Computed values

compound  space group  functional  net moment μ$_{net}$ with unconstrained spin directions [μB per formula unit]
Fe3Co2Ir3  P4/mmm  r2SCAN, by a search for non-collinear orders  13.18
vanadium monoxide  #59  r2SCAN, by a search for non-collinear orders  0.00